Simulation summary

Calculations on orthorhombic NbWTi2O8 (Immm) with DFT-PBE (remark: doubtful: it includes the strain energy of another functional's geometry) yield a mixing energy relative to WTiO4 and NbTiO4 in the Cmmm structure of -0.671 meV per atom.